{"compound": "TlCuTe", "space_group": "Pnma", "system": "temperature: 300, doping: 20", "method": "a constant relaxation time in r²SCAN with spin-orbit coupling", "thermopower at 300 K for electron doping of 10²⁰ cm⁻³ within the constant scattering time approximation [uV/K]": -47, "thermopower at 300 K for hole doping of 10²⁰ cm⁻³ within the constant scattering time approximation [uV/K]": 107}